DFT results

| crystal | space group | functional | hole conductivity effective mass (directional harmonic mean) [m_0] | isotropic shear modulus μ (Hill approximation) [GPa] | aggregate Young's modulus Y (VRH) [GPa] | ν_VRH |
|---|---|---|---|---|---|---|
| Mo5S7SeTe2 | Cm | rVV10 | 0.979 | 29.71 | 74.56 | 0.255 |